Task: estimate the a mean-field microkinetic model on RPBE//rev-vdW-DF2 (worse than guessing on published processes) result for thermal ALD of Mo on Mo(111) from MoCl5, then NH3 (doses: 10 Pa for 2 s then 100 Pa for 10 s, with 5 s purges) (remark: this model missed its lab check; saturation is unsure, as dense layers rebuild the surface; etching; that may be false, as this functional puts deposition too far uphill).
Answer: net Mo atom uptake per ALD cycle at 200 °C -2.0 atoms/nm², net Mo atom uptake per ALD cycle at 300 °C -2.5 atoms/nm² and net Mo atom uptake per ALD cycle at 400 °C -140 atoms/nm²

Q: What does a mean-field microkinetic model on RPBE//rev-vdW-DF2 (worse than guessing on published processes) give for the thermal ALD cycle MoOCl4 → purge → Si3H8 → purge for Mo3Si on the Si-terminated (110) surface of Mo3Si (doses: 10 Pa for 2 s then 100 Pa for 10 s, with 5 s purges) (remark: this model missed its lab check; some by-products' volatility is assumed; saturation is unsure, as dense layers rebuild the surface; etching; that may be false, as this functional puts deposition too far uphill; the amount may depend on the film's assumed reach; etching may be this functional's error)?
A: The net Mo atom uptake per ALD cycle at 300 °C is -11 atoms/nm², the net Si atom uptake per ALD cycle at 300 °C is -3.8 atoms/nm², the net Mo atom uptake per ALD cycle at 400 °C is -11 atoms/nm² and the net Si atom uptake per ALD cycle at 400 °C is -3.8 atoms/nm².

Q: What does a mean-field microkinetic model on rev-vdW-DF2 (worse than guessing on published processes) give for thermal ALD of MoSi2 on Si-terminated tetragonal MoSi2(112) from Mo(N(CH3)2)4, then SiH4, then H2 (doses: 10 Pa for 2 s then 100 Pa for 10 s then 100 Pa for 10 s, with 5 s purges) (remark: this model missed its lab check; growth from the precursor alone may be false; the model has no sink for the precursor's carbon, so any that stays limits growth; unlimited, CVD-like growth from an endless supply of gas, with solid Si3N4 favoured)?
A: The net Mo atom uptake per ALD cycle at 200 °C is 2.2 atoms/nm² and the net Si atom uptake per ALD cycle at 200 °C is 4.4 atoms/nm².